With r2SCAN, we obtain for La5Pd3 (I4/mcm) a net magnetization of 0.2 Bohr magnetons per atom. Calculations on Mn2O3(SeO4) (P-3) with r2SCAN+U+rVV10 (remark: the magnetic order is undecided) yield a net magnetization of 0.6 Bohr magnetons per atom. Calculations on FeTi3TaO10 (Fdd2) with r2SCAN+U yield a net magnetization of 0.0 Bohr magnetons per atom. With PBEsol, we obtain for Mg3Ag8Be (Amm2) a net magnetization of 0.0 Bohr magnetons per atom. With r2SCAN, we obtain for Ga3AlP4 (I-42m) a net magnetization of 0.0 Bohr magnetons per atom. With r2SCAN, we obtain for Rb3Ac2AuS4 (P2/m) a net magnetization of 0.0 Bohr magnetons per atom. Calculations on NbVPt4 (Pmmm) with r2SCAN+rVV10 yield a net magnetization of 0.0 Bohr magnetons per atom. Calculations on LiHgZn3InS6 (Pm) with r2SCAN yield a net magnetization of 0.0 Bohr magnetons per atom. With HSE06, we obtain for ordered In0.8Al0.2As (I-4m2) a net magnetization of 0.0 Bohr magnetons per atom. Calculations on Na3NiAu2Bi3 (P-62m) with r2SCAN yield a net magnetization of 0.0 Bohr magnetons per atom. Calculations on Zr19C16As4 (R-3m) with r2SCAN yield a net magnetization of 0.0 Bohr magnetons per atom. Calculations on MgCdS2 (R32) with r2SCAN yield a net magnetization of 0.0 Bohr magnetons per atom. Calculations on KNbTe2 (R3m) with r2SCAN+rVV10 yield a net magnetization of 0.0 Bohr magnetons per atom. With r2SCAN, we obtain for Sc2N (R-3m) a net magnetization of 0.0 Bohr magnetons per atom. With r2SCAN, we obtain for Ca12Al14O33 (I-4) a net magnetization of 0.0 Bohr magnetons per atom. Calculations on Na4Ga3Ge3O12(OH) (R3c) with r2SCAN yield a net magnetization of 0.0 Bohr magnetons per atom. Calculations on Cs2SiSb2 (Ibam) with r2SCAN+rVV10 yield a net magnetization of 0.0 Bohr magnetons per atom. Calculations on Y2TiO5 (C2/c) with r2SCAN+rVV10 yield a net magnetization of 0.0 Bohr magnetons per atom. With r2SCAN+rVV10, we obtain for Ba4Bi2O (I4mm) a net magnetization of 0.0 Bohr magnetons per atom. With r2SCAN+rVV10, we obtain for CsAuUSe3 (Cmcm) (remark: the magnetic order is undecided) a net magnetization of 0.3 Bohr magnetons per atom. Calculations on Y7Zr8N16 (R-3m) with PBEsol yield a net magnetization of 0.0 Bohr magnetons per atom. With r2SCAN, we obtain for LaTa5O14 (Pmma) a net magnetization of 0.0 Bohr magnetons per atom. Calculations on Na3NbS4 (P-421c) with r2SCAN+rVV10 yield a net magnetization of 0.0 Bohr magnetons per atom. Calculations on Ti4WGe5Sb5 (Fmmm) with r2SCAN yield a net magnetization of 0.0 Bohr magnetons per atom.